{"compound": "Si(110):H (1 H per top Si)", "system": "etch step (*Si)(*SiH)2Si• + Br2(g) → (*Si)(*SiH)2SiBr + Br(g) (the dangling bond taking Br from Br2), 1.25 nm² cell", "method": "rev-vdW-DF2//r²SCAN+rVV10", "remark": "r2SCAN+rVV10 missed its lab check on barriers; no saddle was found; semilocal DFT tends to lower or remove radicals' barriers", "maximum energy increase from any state to any later state along the reaction path, counting desorption [eV]": 0.62}
{"compound": "Ge(111):Br (1 Br per top Ge)", "system": "etch step (*Ge)3GeBr + HF(g) → (*Ge)2GeBrF + *GeH (HF breaking the Ge-Ge back bond), 1.25 nm² cell", "method": "transition-state theory on r²SCAN+rVV10", "remark": "this method missed its lab check on barriers; a higher saddle may lie on the way; other bonds change too", "decadic logarithm of the barrier-crossing frequency per vacant site in s⁻¹ from the gas at 1 Torr and 25 °C": -38.2, "decadic logarithm of the barrier-crossing frequency per vacant site in s⁻¹ from the gas at 1 Torr and 250 °C": -20.4, "decadic logarithm of the barrier-crossing frequency per vacant site in s⁻¹ from the gas at 1 Torr and 600 °C": -10.8, "base-10 logarithm of the first-order rate constant in s⁻¹ for reaction of the adsorbed reactant at 25 °C": -32.9, "base-10 logarithm of the first-order rate constant in s⁻¹ for reaction of the adsorbed reactant at 250 °C": -13.9}
{"compound": "rhombohedral perovskite AlLaO3", "system": "Ca-Ca pair (Ca_La–Ca_La), in its lowest form at each charge", "method": "HSEsol", "remark": "not checked against measurements", "(-/0) CTL above the VBM [eV]": 0.74}
{"compound": "AlAs", "system": "Be-H pair (Be_Al–H_i), charge 0, C3v symmetry, atom: the defect's H, with 1 As and 1 Be as neighbours", "method": "r2SCAN", "As-H-Be angle [deg]": 179}
{"compound": "gas-phase dissociative ionization e⁻ + AcOtBu → (CH3)3COC(O)CH2 + H⁺ + 2 e⁻", "system": "parent molecule: tert-butyl acetate", "method": "CCSD(T)//ωB97X-D3(BJ)", "0 K thermochemical threshold energy [eV]": 17.80}
{"compound": "gaseous OsOF2", "system": "name: difluorooxoosmium", "method": "G0W0@ωB97X-D3(BJ)//ωB97X-D3(BJ)", "remark": "not checked against measurements", "IE of occupied level 1, numbered from the top with degenerate levels merged [eV]": 9.9, "IE of occupied level 2, numbered from the top with degenerate levels merged [eV]": 10.1, "IE of occupied level 3, numbered from the top with degenerate levels merged [eV]": 14.8, "IE of occupied level 4, numbered from the top with degenerate levels merged [eV]": 15.2, "IE of occupied level 5, numbered from the top with degenerate levels merged [eV]": 15.4, "IE of occupied level 6, numbered from the top with degenerate levels merged [eV]": 16.1}
{"compound": "amorphous HfO2 surface at a coverage of 6.7 OH per nm²", "system": "Hf atom (in C4H13HfN2O; bonded to 2 N and O, and to 2 O of the surface) of the adsorbed product of the step O-Hf(NMe2)3* + H2O → O-Hf(NMe2)2(OH)* + HNMe2 (earlier: Hf(NMe2)4 binds at O-H and loses NMe2 as HNMe2), coverage 0.84 per nm²", "method": "r²SCAN ΔSCF on r²SCAN+rVV10 geometries", "remark": "its lab check passed, but had no case like this; one small patch, and a learned potential made the glass; its calibration, in a metal, may not carry over; the product may have lower forms; less sure for a transition metal in a compound", "Hf 4f7/2 binding energy (referenced to the vacuum level of the adsorbate-free surface, calibrated to one measured line) [eV]": 20.30}
{"compound": "one adsorbed Ge atom on the bare (10-10) surface of AlN", "method": "transition-state theory on r²SCAN+rVV10", "remark": "this method missed its lab check on barriers; assumes that the spin changes freely along the path", "per-path rate constant for hopping in the direction with the second-lowest barrier at 25 °C [s⁻¹]": 2.5e-14, "per-path rate constant for hopping in the direction with the second-lowest barrier at 100 °C [s⁻¹]": 5.6e-09, "per-path rate constant for hopping in the direction with the second-lowest barrier at 250 °C [s⁻¹]": 0.0069, "per-path rate constant for hopping in the direction with the second-lowest barrier at 400 °C [s⁻¹]": 16}